With DFT (LDA), we obtain for Li<sub>3</sub>Ga (Fm-3m) a density of states within about 0.2 eV of the Fermi level of 0.382 states/eV per atom and a mean Fermi velocity of 8.269 10⁵ m/s.

Calculations on Sn<sub>2</sub>Si<sub>2</sub>CGe<sub>3</sub> (Amm2) (+0.5% uniaxial strain parallel to [010]) with DFT-PBEsol yield a density of states within about 0.2 eV of the Fermi level of 0.193 states/eV per atom, an energy relative to the unstrained cell of 0.063 meV/atom and a uniaxial stress, positive in tension of 0.298 GPa.

With DFT (LDA), we obtain for CoCdSb2S2 (Pm) a density of states within about 0.2 eV of the Fermi level of 0.257 states/eV per atom, a shear modulus (Hill average) of 35.63 GPa, a Young's modulus (Hill average) of 94.48 GPa, a Poisson's ratio (Hill average) of 0.326, a longitudinal speed of sound in a polycrystal of 4.566 km/s and a transverse speed of sound in a polycrystal of 2.320 km/s.

Calculations on HfZrV<sub>2</sub>Si<sub>4</sub> (Pm) (using the HfZrTi<sub>2</sub>Si<sub>4</sub> cell parameters) with DFT-PBEsol yield a density of states within about 0.2 eV of the Fermi level of 0.667 states/eV per atom.